First-principles data

Calculations on the entrance-channel complex of the gas-phase Al(CH3)3 + CF3 → Al(CH2)(CH3)2 + CHF3 abstraction (spin doublet) with ωB97X-D3(BJ) yield a C-H distance (bond that the reaction breaks) of 1.10 Å, a C-H Mayer bond order (bond that the reaction breaks) of 0.93, a C-H distance (bond that the reaction forms) of 3.39 Å and a C-H Mayer bond order (bond that the reaction forms) of 0.00.
With ωB97X-V, we obtain for the reactant complex of the gas-phase abstraction Ru(chd)(CO)3 + Br → Ru(cyclo[CH2CHCHCHCHCH])(CO)3 + HBr (doublet; chd: 1,3-cyclohexadiene) a C-H distance (bond that the reaction breaks) of 1.10 Å, a C-H Mayer bond order (bond that the reaction breaks) of 0.92, a Br-H distance (bond that the reaction forms) of 2.97 Å and a Br-H Mayer bond order (bond that the reaction forms) of 0.00.
Calculations on the transition state of the gas-phase abstraction Al(C2H5)3 + CF3 → Al(C2H4)(C2H5)2 + CHF3 (doublet path) with ωB97X-D3(BJ) yield a C-H distance (breaking bond) of 1.25 Å, a C-H Mayer bond order (breaking bond) of 0.67, a C-H distance (forming bond) of 1.49 Å and a C-H Mayer bond order (forming bond) of 0.37.
Calculations on the gas-phase abstraction Ni(EtCp)2 + F → Ni(cyclo[C(CHCH3)CHCHCHCH])(EtCp) + HF with ωB97X-D3(BJ) yield a C-H distance (reacting bond in the first reactant) of 1.10 Å, a C-H Mayer bond order (reacting bond in the first reactant) of 0.94, a Hirshfeld charge on the Ni in the first reactant of 0.22 e and a Hirshfeld charge on the C at the reaction site in the first reactant of -0.07 e.
With ωB97X-D3(BJ), we obtain for the TS for gas-phase activation of CH4 by RuCl2(CO)2 via oxidative addition to form RuH(CH3)Cl2(CO)2 (step 1 of 2 along the singlet reaction coordinate) a C-H distance (bond that the reaction breaks) of 1.10 Å, a C-H Mayer bond order (bond that the reaction breaks) of 0.99, a Ru-C distance (bond that the reaction forms) of 3.59 Å, a Ru-C Mayer bond order (bond that the reaction forms) of 0.03, a Ru-H distance (bond that the reaction forms) of 3.26 Å and a Ru-H Mayer bond order (bond that the reaction forms) of 0.00.
With ωB97X-D3(BJ), we obtain for the gas-phase reaction Rh(EtCp)(CO)2 + CH3 ⟶ Rh(cyclo[C(CHCH3)CHCHCHCH])(CO)2 + CH4, an abstraction a C-H distance (reacting bond in the first reactant) of 1.10 Å, a C-H Mayer bond order (reacting bond in the first reactant) of 0.94, a Hirshfeld charge on the Rh in the first reactant of 0.21 e and a Hirshfeld charge on the C at the reaction site in the first reactant of -0.07 e.
Calculations on the gas-phase abstraction Rh(EtCp)(cod) + CH3 → Rh(cyclo[CH2CH2CHCHCH2CHCHCH])(EtCp) + CH4 (cod: 1,5-cyclooctadiene) with ωB97X-D3(BJ) yield a C-H distance (reacting bond in the first reactant) of 1.10 Å, a C-H Mayer bond order (reacting bond in the first reactant) of 0.93, a Hirshfeld charge on the Rh in the first reactant of 0.35 e and a Hirshfeld charge on the C at the reaction site in the first reactant of -0.08 e.
Calculations on the product-side complex along the gas-phase abstraction path from Ta(CH3)3Cl2 + NH2 to Ta(CH2)(CH3)2Cl2 + NH3 (spin doublet) with ωB97X-D3(BJ) yield a C-H distance (bond that the reaction breaks) of 2.89 Å, a C-H Mayer bond order (bond that the reaction breaks) of 0.00, a N-H distance (bond that the reaction forms) of 1.02 Å and a N-H Mayer bond order (bond that the reaction forms) of 0.96.
Calculations on the post-reaction complex of the abstraction Si(OCH3)4 + O → Si(OCH2)(OCH3)3 + OH in the gas phase (multiplicity = 3) with ωB97X-D3(BJ) yield a C-H distance (bond that the reaction breaks) of 2.23 Å, a C-H Mayer bond order (bond that the reaction breaks) of 0.10, a O-H distance (bond that the reaction forms) of 0.99 Å and a O-H Mayer bond order (bond that the reaction forms) of 0.94.
With ωB97X-D3(BJ), we obtain for the transition state of the gas-phase abstraction Ni(dmap)2 + CH3 → Ni(CH3N(CH3)CH2C(CH3)O)(dmap) + CH4 (doublet path; dmap: 1-dimethylamino-2-propoxide) a C-H distance (breaking bond) of 1.24 Å, a C-H Mayer bond order (breaking bond) of 0.60, a C-H distance (forming bond) of 1.55 Å and a C-H Mayer bond order (forming bond) of 0.41.
Calculations on the reactant complex of the gas-phase abstraction Pt(CH3)2(CO)2 + Cl → Pt(CH2)(CH3)(CO)2 + HCl (doublet) with ωB97X-D3(BJ) yield a C-H distance (bond that the reaction breaks) of 1.10 Å, a C-H Mayer bond order (bond that the reaction breaks) of 0.95, a Cl-H distance (bond that the reaction forms) of 3.00 Å and a Cl-H Mayer bond order (bond that the reaction forms) of 0.00.
Calculations on the transition state of the gas-phase abstraction reaction between B(CH3)3 and CF3 to give B(CH2)(CH3)2 and CHF3 (on the doublet surface) with ωB97X-D3(BJ) yield a C-H distance (breaking bond) of 1.28 Å, a C-H Mayer bond order (breaking bond) of 0.61, a C-H distance (forming bond) of 1.44 Å and a C-H Mayer bond order (forming bond) of 0.39.